tetragonal ClInO2Pb (space group I4mm) | rev-vdW-DF2 | magnetic moment per atom: 0.0 μ_B/atom
Tl2CuAlCl6 (space group R3) | r2SCAN+rVV10 | magnetic moment per atom: 0.0 μ_B/atom
hexagonal Th3Si5 (thorium silicide) (space group P-62m) | r2SCAN+rVV10 (remark: the magnetic order is undecided) | magnetic moment per atom: 0.0 μ_B/atom
tetragonal TbRuSi (terbium ruthenium silicide) (space group P4/nmm) | r2SCAN (remark: 4f moments left out) | magnetic moment per atom: 0.0 μ_B/atom